First-principles data

- RuFeP4(110) surface [P2/m, No. 10], 7.3 Å thin film: HISS computed direct band gap 0.338 eV
- SrPdMnGe2 [I-4m2], (100) surface, 8.5 Å film: HSE06 magnetization M 0.68 μ_B/atom
- Be2Re, (10-10)-oriented film, ca. 11 Å thick: PBEsol unit-cell parameter a 4.345 Å, b-axis lattice constant 7.091 Å, mean nearest-neighbour (NN) spacing 2.252 Å, vertical distance between the top and bottom atoms 10.17 Å
- MnRh2Al3 [P4/mmm, No. 123]: PBEsol bulk modulus K 186 GPa